DFT results

MoSi2 in No. 139, free-standing 0.91 nm thick (110) film, 4-atomic-layer film with current flowing along [1-1-1] at 300 K / DFT-r2SCAN (remark: not checked against measurements) / width-normalised Sharvin conductance GSh/W 4.64 G₀/nm / specific ballistic conductance Gb/A 0.397 ×10¹⁵ S/m² / (G_bal/A)/(G_bal/A)_bulk 2.93 / electrical conductivity normalized to the bulk value for the same constant relaxation time 1.95
Ta in No. 229, free-standing 0.94 nm thick (110) film, 4-atomic-layer film with current flowing along [1-1-1] at 300 K / DFT-r2SCAN (remark: not checked against measurements) / width-normalised Sharvin conductance GSh/W 15.2 G₀/nm / specific ballistic conductance Gb/A 1.26 ×10¹⁵ S/m² / (G_bal/A)/(G_bal/A)_bulk 0.740 / electrical conductivity normalized to the bulk value for the same constant relaxation time 0.612